Simulation summary

Crystal; Case; Functional; Remark; Result
bare W(110); "reaction MoO2Cl2 → MoO2Cl* + Cl* at a full inhibitor layer of butanal (bound by butanal → C4H7O* + ½ H2; 4.0 per nm²), less one molecule per cell,, 1.48 nm² cell, gas at 10 Pa"; transition-state theory on r2SCAN+rVV10; "not checked against measurements; an unconfirmed saddle; the product can fall back, so it assumes a further step that takes 1 s; with estimated vibrations"; "log10 of the site-normalized net reaction rate in s⁻¹ at 250 °C, with competing channels neglected -0.3; log10 of the site-normalized net reaction rate in s⁻¹ at 400 °C, with competing channels neglected -0.2; log10 of the site-normalized net reaction rate in s⁻¹ at 550 °C, with competing channels neglected -0.2"
bare ruthenium(0001); "reaction Ru(EtCp)2 → C14H17Ru* + H* (by C-H scission; Ru(EtCp)2 = bis(ethylcyclopentadienyl)ruthenium) at a full inhibitor layer of diethyl sulfide (bound by Et2S → C2H5S* + C2H5*; 2.5 per nm²), 1.57 nm² cell, gas at 10 Pa"; transition-state theory on r2SCAN+rVV10; "not checked against measurements; an unconfirmed saddle; assumes that the H is carried off; the inhibitors move aside, over an unknown barrier; with estimated vibrations"; "log10 of the site-normalized net reaction rate in s⁻¹ at 150 °C, with competing channels neglected -6.3; log10 of the site-normalized net reaction rate in s⁻¹ at 250 °C, with competing channels neglected -5.4; log10 of the site-normalized net reaction rate in s⁻¹ at 350 °C, with competing channels neglected -4.8"
a-SiO2 (4.1 OH/nm²); "reaction O-H* + Mo(PhEt)2 → O-Mo(PhEt)(PhEt·H)* (Mo(PhEt)2 = bis(ethylbenzene)molybdenum) at a full inhibitor layer of acetic acid (bound by AcOH + OH* → C2H3O2* + H2O; 3.4 per nm²), less one molecule per cell,, 1.45 nm² cell, gas at 10 Pa"; transition-state theory on HSE06-D3(BJ)//r2SCAN+rVV10; "not checked against measurements; a structure isn't fully relaxed; an unconfirmed saddle; one patch of a glass that a learned potential made; the product can fall back, so it assumes a further step that takes 1 s; the slab has a lower form; with estimated vibrations"; "log10 of the site-normalized net reaction rate in s⁻¹ at 150 °C, with competing channels neglected -27.4; log10 of the site-normalized net reaction rate in s⁻¹ at 250 °C, with competing channels neglected -25.1; log10 of the site-normalized net reaction rate in s⁻¹ at 350 °C, with competing channels neglected -23.6"
a-Al2O3 (7.2 OH/nm²); "reaction Mo(CO)6 → Mo(CO)5* + CO at a full inhibitor layer of methanesulfonic acid (bound by MeSO3H + OH* → CH3SO3* + H2O; 3.6 per nm²), 1.11 nm² cell, gas at 10 Pa"; transition-state theory on optB88-vdW//r2SCAN+rVV10; "not checked against measurements; an unconfirmed saddle; one patch of a glass that a learned potential made; the slab has a lower form; with estimated vibrations"; "log10 of the site-normalized net reaction rate in s⁻¹ at 150 °C, with competing channels neglected -25.0; log10 of the site-normalized net reaction rate in s⁻¹ at 250 °C, with competing channels neglected -20.1; log10 of the site-normalized net reaction rate in s⁻¹ at 350 °C, with competing channels neglected -16.7"
pristine (100) surface of TiN; "reaction [C3H7O]* + Ru(EtCp)2 → EtCp* + [C3H7O]Ru(EtCp) (Ru(EtCp)2 = bis(ethylcyclopentadienyl)ruthenium) at a full inhibitor layer of isopropanol (bound by iPrOH → C3H7O* + ½ H2; 5.0 per nm²), less one molecule per cell,, 1.78 nm² cell, gas at 10 Pa"; transition-state theory on optB88-vdW//r2SCAN+rVV10; "not checked against measurements; from a constrained structure, not a true saddle; the final products' energy is unknown; with estimated vibrations"; "log10 of the site-normalized net reaction rate in s⁻¹ at 150 °C, with competing channels neglected -59.6; log10 of the site-normalized net reaction rate in s⁻¹ at 250 °C, with competing channels neglected -48.4; log10 of the site-normalized net reaction rate in s⁻¹ at 350 °C, with competing channels neglected -40.8"
bare copper(111); "reaction [C8H17S]* + HfCl4 → Cl* + [C8H17S]HfCl3 at a full inhibitor layer of 1-octanethiol (bound by OctSH → C8H17S* + ½ H2; 6.1 per nm²), 1.48 nm² cell, gas at 10 Pa"; transition-state theory on optB88-vdW//r2SCAN+rVV10; "not checked against measurements; from a constrained structure, not a true saddle; the final products' energy is unknown; with estimated vibrations"; "log10 of the site-normalized net reaction rate in s⁻¹ at 150 °C, with competing channels neglected -42.6; log10 of the site-normalized net reaction rate in s⁻¹ at 250 °C, with competing channels neglected -34.5; log10 of the site-normalized net reaction rate in s⁻¹ at 350 °C, with competing channels neglected -28.9"
amorphous Si2N2O surface terminated with 1.7 NH2, 3.4 OH and 3.4 NH groups per nm²; "reaction O-H* + Ru(tmm)(CO)3 → O-Ru(CO)3(tmm·H)* (Ru(tmm)(CO)3 = tricarbonyl(trimethylenemethane)ruthenium) at a full inhibitor layer of (dimethylamino)trimethylsilane (bound by SiMe3(NMe2) + H* → SiC3H9* + C2H7N; 2.5 per nm²), less one molecule per cell,, 1.18 nm² cell, gas at 10 Pa"; transition-state theory on rev-vdW-DF2//r2SCAN+rVV10; "not checked against measurements; its edge-sharing tetrahedra may be unusually reactive; one patch of a glass that a learned potential made; the product can fall back, so it assumes a further step that takes 1 s; the slab has a lower form; with estimated vibrations"; "log10 of the site-normalized net reaction rate in s⁻¹ at 150 °C, with competing channels neglected -24.4; log10 of the site-normalized net reaction rate in s⁻¹ at 250 °C, with competing channels neglected -22.4; log10 of the site-normalized net reaction rate in s⁻¹ at 350 °C, with competing channels neglected -21.0"
AlN(0001) with three NH2 and one NH3 per four surface Al atoms; reaction N-H* + HfCl4 → N-HfCl3* + HCl, 1.00 nm² cell, gas at 10 Pa; transition-state theory on HSE06-D3(BJ)//r2SCAN+rVV10; "r2SCAN+rVV10 missed its lab check on sticking probabilities; the polar slab has an unscreened field"; "log10 of the site-normalized net reaction rate in s⁻¹ at 150 °C, with competing channels neglected 2.7; log10 of the site-normalized net reaction rate in s⁻¹ at 250 °C, with competing channels neglected 4.0; log10 of the site-normalized net reaction rate in s⁻¹ at 350 °C, with competing channels neglected 4.1; log10 of the site-normalized net reaction rate in s⁻¹ at 450 °C, with competing channels neglected 4.0"
hydroxylated monoclinic ZrO2(-111), with 4.5 bridging OH per nm²; "reaction O-H* + Ru(tmm)(CO)3 → O-Ru(CO)3(tmm·H)* (Ru(tmm)(CO)3 = tricarbonyl(trimethylenemethane)ruthenium) at a full inhibitor layer of acetylacetone (enol) (bound by Hacac + OH* → C5H7O2* + H2O; 3.0 per nm²), less one molecule per cell,, 1.33 nm² cell, gas at 10 Pa"; transition-state theory on ωB97M-V//r2SCAN+rVV10; "not checked against measurements; the product can fall back, so it assumes a further step that takes 1 s; the reference layer relaxed to a lower form; with estimated vibrations"; "log10 of the site-normalized net reaction rate in s⁻¹ at 150 °C, with competing channels neglected -15.0; log10 of the site-normalized net reaction rate in s⁻¹ at 250 °C, with competing channels neglected -14.7; log10 of the site-normalized net reaction rate in s⁻¹ at 350 °C, with competing channels neglected -14.5"
β-Si3N4(0001) with 6.0 OH/nm² and 6.0 NH/nm²; reaction N-H* + Hf(OtBu)4 → N-Hf(OtBu)3* + tBuOH (Hf(OtBu)4 = tetrakis(tert-butoxo)hafnium), 1.50 nm² cell, gas at 10 Pa; transition-state theory on HSE06-D3(BJ)//r2SCAN+rVV10; "r2SCAN+rVV10 missed its lab check on sticking probabilities; a higher saddle may lie on the way; the slab has a lower form; with estimated vibrations"; "log10 of the site-normalized net reaction rate in s⁻¹ at 150 °C, with competing channels neglected -14.3; log10 of the site-normalized net reaction rate in s⁻¹ at 250 °C, with competing channels neglected -12.9; log10 of the site-normalized net reaction rate in s⁻¹ at 350 °C, with competing channels neglected -11.9; log10 of the site-normalized net reaction rate in s⁻¹ at 450 °C, with competing channels neglected -11.2"
Si(100)-(2×1):H with one H per dimer atom; reaction Si-H* + SiMe3(NMe2) → Si-NMe2* + SiHMe3 (SiMe3(NMe2) = (dimethylamino)trimethylsilane), 1.18 nm² cell, gas at 10 Pa; transition-state theory on HSE06-D3(BJ)//r2SCAN+rVV10; "r2SCAN+rVV10 missed its lab check on sticking probabilities; with estimated vibrations"; "log10 of the site-normalized net reaction rate in s⁻¹ at 150 °C, with competing channels neglected -13.1; log10 of the site-normalized net reaction rate in s⁻¹ at 250 °C, with competing channels neglected -11.2; log10 of the site-normalized net reaction rate in s⁻¹ at 350 °C, with competing channels neglected -9.8; log10 of the site-normalized net reaction rate in s⁻¹ at 450 °C, with competing channels neglected -8.9"
bare Mo(110); "reaction [C2H5O]* + HfCl4 → Cl* + [C2H5O]HfCl3 at a full inhibitor layer of ethanol (bound by EtOH → C2H5O* + ½ H2; 5.9 per nm²), 1.54 nm² cell, gas at 10 Pa"; transition-state theory on r2SCAN+rVV10; "not checked against measurements; from a constrained structure, not a true saddle; the separated products may be too high; the top may be a constrained point on the way into the layer; with estimated vibrations"; "log10 of the site-normalized net reaction rate in s⁻¹ at 150 °C, with competing channels neglected -6.1; log10 of the site-normalized net reaction rate in s⁻¹ at 250 °C, with competing channels neglected -5.0; log10 of the site-normalized net reaction rate in s⁻¹ at 350 °C, with competing channels neglected -4.2"